Calculated properties

According to mBJ, Li6MgTe4 (P42/nmc, no. 137) has a computed Eg (mBJ) of 3.55 eV.

According to mBJ, B9C3N8 (R-3m, no. 166) has a computed Eg (mBJ) of 1.79 eV.